Computed values

A15 Ta3Sn, W_Sn center, 1 of 8 replaced by HSE06 => substitution energy -0.02 eV
Cd5ZnS4Se2 in P3m1, No. 156, neutral Vac_S center (site 1 of 4), 36 atoms per supercell, pure elements as reference by BLYP (remark: doubtful: it includes the strain energy of another functional's geometry) => formation energy 2.22 eV
Co2Cu5 in Immm, No. 71, (100)-oriented surface, slab thickness = 6.1 Å by LDA (remark: doubtful) => D(E) averaged from about 0.2 eV below to about 0.2 eV above EF 1.118 states/eV per atom, spin polarisation near the Fermi level -75.86 %
Ag12Zn3Ga in P4/mmm, No. 123, neutral Vac_Zn center (site 2 of 2), 32 atoms per supercell, pure elements as reference by HSE06 (remark: doubtful: it includes the strain energy of another functional's geometry) => formation energy 0.71 eV
In5Ga2AsSb6 in Cm, No. 8, Ge_Ga center (next to 1 As and 3 Sb), 1 of 6 replaced by vdW-DF2 => calculated E_LUMO − E_HOMO 0.000 eV
CdZnS2 in I-42d, No. 122 by PET-OMAD-S (machine-learned potential) => cell volume per atom 21.8 A^3/atom
Li3LaAs2 in P-3m1, No. 164, (10-10)-oriented surface, slab thickness = 11.2 Å by r2SCAN => electron affinity 3.40 eV
Pt11Al5 in P2/m, No. 10, neutral Vac_Pt center (site 1 of 7), Pt-rich environment, 32 atoms per supercell by mBEEF (remark: doubtful: it includes the strain energy of another functional's geometry) => formation energy 2.30 eV
AuAsS4 in P-1, No. 2, Ge_As center, dopant: Ge, 16.7% by rVV10 (remark: doubtful) => total spin magnetic moment of the cell 0.248 μ_B, highest spin moment of any atom 0.052 μ_B
IrN2 in P21/c, Sr substituting for Ir, 1 in 12 by PBEsol => substitution energy 1.38 eV
Ag3Cu7 in P4/mmm, No. 123 by r2SCAN => cell volume per atom 13.2 A^3/atom
MgCr2Te4 in I41/amd, Ti substituting for Cr, 1 in 8 by vdW-DF2 (remark: doubtful: the moment doesn't fit the electron count, so bands are partly filled on this k-mesh) => calculated E_LUMO − E_HOMO 0.000 eV
HfNi6Zn in P-6m2 by PBEsol => formation energy from the elements -0.27 eV atom⁻¹
GeSi5 in P2_1/m, No. 11, (001)-oriented surface, d_slab = 9.5 Å, hydrogen termination by HISS => electron affinity 3.39 eV
SrGaP in Pnma by r2SCAN+rVV10 => cell volume per atom 23.9 A^3/atom
HfPt2Au in P4/mmm, No. 123 by PBEsol => D(E) averaged from about 0.2 eV below to about 0.2 eV above EF 0.263 states/eV per atom, mean carrier speed at the Fermi energy 7.395 10⁵ m/s, shear modulus (VRH average) 73.57 GPa, Young's modulus (Voigt–Reuss–Hill average) 198.2 GPa, elastic modulus C11 263.7 GPa, elastic modulus C12 217.9 GPa